First-principles data

At the PBEsol level, Hg2Mg2TeSe3 in R3m, rhombohedral shows a calculated gap between filled and empty levels of 0.000 eV.